Sc6Zn5Al (space group Cmmm) by DFT-LDA → V/N 17.4 Å3/atom
PbH3Br (space group Cmc21), at 7.5 GPa by DFT-LDA → V/N 13.7 Å3/atom